First-principles data

1. Sn₂GeSiO₆ (R3, rhombohedral): PBEsol average volume per atom 14 Å³/atom
2. PbSrSn₂O₆ (P-6m2, hexagonal), 6 GPa: PET-OMat-S (machine-learned potential) average volume per atom 15 Å³/atom
3. RuNi3Ge2Si2 (Pm), -1% biaxial strain in the (001) plane: MACE-MPA-0 (machine-learned potential) average volume per atom 13 Å³/atom
4. PbSnSSe (Pmm2, orthorhombic), ε_biax = -2.25% in the (001) plane: r2SCAN average volume per atom 27 Å³/atom
5. 2H-GaSb, ε_biax = -1% in the (0001) plane: PBEsol average volume per atom 28 Å³/atom
6. LaYH₆O₆ (P-6, hexagonal): PBE average volume per atom 10 Å³/atom
7. TaMoS₂Se₂ (P-6m2, hexagonal), ε_biax = +1.5% in the (0001) plane: PBE+D3(BJ) average volume per atom 20 Å³/atom
8. WAl2 (Cmmm): LDA average volume per atom 15 Å³/atom